DFT results

At the PBEsol ΔSCF on r2SCAN+rVV10 geometries level, a surface N atom (bonded to H and Si, and to Si of the adsorbate; accepting an H bond from N, donating an H bond to N; 0.1 Å above the adsorbate-free surface's top heavy atom) beside the adsorbed product of the step N-H* + SiH(NMe2)3 → N-Si(NMe2)3* + H2 on β-Si3N4(0001) with 6.0 NH2 and 6.0 NH per nm² (coverage 0.67 per nm²) (remark: its lab check passed, but had no case like this; the product may have lower forms) shows a N 1s core ionization energy (relative to the vacuum level of the surface with no adsorbate, calibrated using one experimental peak) of 401.32 eV and a binding energy offset of the nitrogen 1s photoemission peak from the substrate's own peak of 0.77 eV. According to r2SCAN ΔSCF on r2SCAN+rVV10 geometries, a surface N atom (bonded to 5 Ti, and to Ga of the adsorbate; level with the adsorbate-free surface's top heavy atom) beside the adsorbed product of the step GaEt3 → GaEt2* + Et* on clean TiN(100) surface (surface coverage 0.86 nm⁻²) (remark: its lab check passed, but had no case like this; the product may have lower forms) has a BE(N 1s) relative to the Fermi edge with single-line experimental calibration of 397.00 eV, a binding energy offset of the nitrogen 1s photoemission peak from the substrate's own peak of -0.22 eV, an initial-state term of ΔE_B(N 1s) relative to the substrate line of -0.12 eV and a final-state contribution to the N 1s core-level shift relative to the substrate peak of -0.10 eV.